Simulation summary

a free-standing (111) film of 2 cation layers cut from polar orthorhombic (Pca21) Hf0.5Zr0.5O2, polar axis c, Hf and Zr in alternate planes, bare by r²SCAN+rVV10 (remark: not checked against measurements) => cation layer 1 effective coordination number (layers numbered from the +P face) 5.6, cation layer 2 effective coordination number (layers numbered from the +P face) 5.7